Crystal	Symmetry	System	Functional	Defect formation energy [eV]
Y3SiF5	P-62m	neutral vacant F site (2-fold site), 27-atom cell, from the pure elements	SevenNet-0 (machine-learned potential)	5.27
In2GaAl2P5	Cm	neutral In vacancy (site 2 of 2), 30-atom cell, from the pure elements	PET-OMat-S (machine-learned potential)	3.68